Calculated properties

r2SCAN+rVV10 predicts that one NO molecule in regular-density glassy SiO$_{2}$ (structure created by bond switching) (at one cell's bottleneck, in a ring of 7 Si and 7 O atoms, centred 2.33 Å from the nearest atom of the undisturbed glass, closest contact N to O 2.56 Å) (remark: the glass is a bond-switching model; the search can miss sites where the gas takes an electron or reacts) has a hop distance over the barrier of 4.0 Å, a maximum net host-atom displacement Δr$_{max}$ for the jump of 0.3 Å, a single-hop migration barrier from the shallower site (coarser settings) of 0.30 eV and an E$_{TS}$ − E(deeper site) for that single hop at coarser settings of 0.30 eV.
r2SCAN+rVV10 predicts that one Kr atom in a-MgSiO$_{3}$ (at one cell's bottleneck, in a ring of 4 Mg, 3 Si and 7 O atoms, centred 1.56 Å from the nearest atom of the undisturbed glass, closest contact Kr to O 2.58 Å) (remark: a learned potential made the glass; bonds of the glass change; a lower path may be missing) has a hop distance over the barrier of 7.0 Å, a maximum net host-atom displacement Δr$_{max}$ for the jump of 1.4 Å, a single-hop migration barrier from the shallower site (coarser settings) of 1.02 eV and an E$_{TS}$ − E(deeper site) for that single hop at coarser settings of 1.42 eV.
r2SCAN+rVV10 predicts that one HF molecule in a-GeSe$_{2}$ (at one cell's bottleneck, in a ring of 13 Ge and 13 Se atoms, centred 2.9 Å from the nearest atom of the undisturbed glass, closest contact H to Se 2.40 Å) (remark: a learned potential made the glass) has a hop distance over the barrier of 2.9 Å, a maximum net host-atom displacement Δr$_{max}$ for the jump of 0.1 Å, a single-hop migration barrier from the shallower site (coarser settings) of 0.07 eV and an E$_{TS}$ − E(deeper site) for that single hop at coarser settings of 0.11 eV.